Computed values

- α-cristobalite SiO2(101) with a single-silanol surface concentration of 4.9 × 10¹⁴ cm⁻², reaction Y-O-H* + Sn(NMe2)4 → Y-O-Sn(NMe2)3* + HNMe2 (next cycle's ligand exchange; following O-H* + YCp3 → O-Y(C5H5)2* + CpH and then O-Y(C5H5)2* + H2O → O-Y(C5H5)(OH)* + CpH and then O-Y(C5H5)(OH)* + H2O → O-Y(OH)2* + CpH; the grafted Y is bonded to three O and one OH of the surface), in-plane supercell area of 1.63 nm²: r2SCAN+rVV10 (remark: not checked against measurements; a surface group had already gained or lost an atom, unlike in the equation; the starting fragment isn't quite the equation's) initial-state adsorption energy ΔE_ads (negative if energetically favourable) -1.95 eV, reaction energy after byproduct desorption, relative to the separated reactants -1.65 eV, reaction energy ΔE_r before product desorption, referenced to the separated reactants -2.77 eV, gaseous product desorption energy 1.12 eV